Calculated properties

[r2SCAN] NaYb₂F₅ [Pbam]: formation energy = -3.69 eV/atom
[r2SCAN] NiRh₂ [Immm]: formation energy = 0.04 eV/atom
[r2SCAN] BaZn₃V₂O₈(OH)₂ [R3̄m]: formation energy = -2.18 eV/atom
[r2SCAN] PtZnGa [P4₂/mmc]: formation energy = -0.54 eV/atom
[r2SCAN] Mn₄CN₂ [P4/mmm]: formation energy = -0.36 eV/atom
[HSE06] NaZrSe2 [R-3m]: formation energy = -1.47 eV/atom
[PBE] Si₁₅H₄ [F4̄3m]: formation energy = 0.06 eV/atom
[r²SCANh] CsNaCdTe₂ [Cccm]: formation energy = -1.07 eV/atom
[PBE] La5Tl2PbN [I4/mcm]: formation energy = -0.69 eV/atom
[HSE06] cubic MgZrF₆: formation energy = -3.88 eV/atom
[r2SCAN] TlOs₂O₄(PO₄) [C2]: formation energy = -1.46 eV/atom
[PBE] NaZn4Sb3 [R-3m]: formation energy = -0.11 eV/atom
[r2SCAN] Zn [P-3m1]: formation energy = 0.01 eV/atom
[PBE] LaLuS₃ [Pnma]: formation energy = -2.11 eV/atom
[r²SCAN+rVV10] Cs₃F [Pm3̄m]: formation energy = -1.36 eV/atom
[r²SCAN+rVV10] Rb₃As₂Br₉ [P3̄m1]: formation energy = -1.18 eV/atom
[r²SCAN+rVV10] MnFeRhCl₆ [P2₁2₁2]: formation energy = -1.14 eV/atom
[PBE0] KN₃ [Pnnm]: formation energy = -0.05 eV/atom [measured: KN3 (I4/mcm): formation enthalpy -0.33 kcal/mol]
[PBE] hcp FeH: formation energy = 0.01 eV/atom
[r²SCAN+rVV10] Cr₂TiO₅ [Cc]: formation energy = -2.80 eV/atom
[r²SCANh] NaLa₃ZnO₆ [R3̄c]: formation energy = -3.04 eV/atom
[r²SCAN+rVV10] K2PtAs2Se6 [P-3]: formation energy = -0.62 eV/atom
[r²SCAN+rVV10] Rb₂AgP [Cmcm]: formation energy = -0.41 eV/atom
[r2SCAN] CsLuMnTe₃ [Cmcm]: formation energy = -1.29 eV/atom